orthorhombic copper germanate by r²SCAN (remark: not the ground state; doubtful: it includes the strain energy of another functional's geometry) => formation energy -1.4 eV per atom
rhombohedral InGa₄PBi₄ [R3m, #160] by PET-OMat-S (machine-learned potential) => elastic constant C44 16.89 GPa, Poisson's ratio (Hill average) 0.296, longitudinal speed of sound in a polycrystal 3.030 km/s, transverse speed of sound in a polycrystal 1.632 km/s, elastic Debye temperature 170.1 K
tetragonal Be₂SnSiP₄ [I4̄, #82], (001) biaxial strain, ε∥ = +3%, ε⊥ = 0 by vdW-DF3-opt1 => energy relative to the unstrained cell 18.86 meV/atom, mean in-plane stress, positive in tension 5.296 GPa
Mg2HfO4 [C2/m], -1.5% biaxial strain in the (100) plane by GGA-PBEsol => volume 13 Å³ per atom
MnFe2Co3 [P4/mmm], +2.4% biaxial strain in the (110) plane by r²SCAN => strain normal to the (110) plane -1.403 %
tetragonal LaPtZnAl₂ [I4mm, #107] by r²SCAN => density 7.588 g/cm³, mean distance to the nearest neighbour 2.668 Å, lattice constant a 4.260 Å, lattice constant c 10.93 Å, mean distance from the La site to its 16 nearest neighbours 3.372 Å
monoclinic In₂TiF₆ [C2/m, #12], +4.5% shear, axes [001] and [010] by HSE => calculated band gap 2.2 eV
tetragonal CoCu₅ [P4/mmm, #123] by vdW-DF-C09 => magnetic moment 0.3 μB per atom
rhombohedral Cd₇S₅SeTe [R3m, #160] by r²SCAN => density of states within about 0.4 eV of the Fermi level 0.090 states/eV per atom
rhombohedral BaMg₃C₄N₈ [R3̄m, #166] by N12-SX => calculated band gap 4.5 eV
tetragonal NbSn₂ [I4/mcm, #140] by GGA-PBEsol (remark: doubtful) => resistivity times mean free path, ρλ (along c) 9.939 10⁻¹⁶ Ω m²
rhombohedral Zr₃Te₂Se [R32, #155] by SevenNet-0 (machine-learned potential) => shear modulus (Hill average) 37.26 GPa, Young's modulus (Hill average) 99.04 GPa, highest zone-centre vibration of the computed cell 191.0 cm⁻¹, energy of mixing from ZrTe and ZrSe in the P-6m2 structure 23.72 meV/atom, Poisson's ratio (Hill average) 0.329, longitudinal speed of sound in a polycrystal 4.481 km/s
monoclinic Si (silicon) [C2/m, #12], +2% uniaxial strain parallel to [100] by r²SCAN => longest distance from Si to its first shell of neighbours 2.434 Å, mean transverse strain -0.402 %
orthorhombic MgCdSSe [Pmm2, #25] by r²SCAN => lowest optical phonon at the zone centre (negative if imaginary) 66.43 cm⁻¹, mean lattice thermal conductivity at 300 K 9.533 W/(m K), mean lattice thermal conductivity at 300 K with a single isotope of each element 9.913 W/(m K)
monoclinic MgCdZn₂Se₃S [Cm, #8] by r²SCAN+D3(BJ)-ATM => volume 24 Å³ per atom
In2GaAlN2P2 [Amm2] by PBEsol+D3 => energy of mixing from Ga3AlN2P2 and In3AlN2P2 in the Amm2 structure -3.093 meV/atom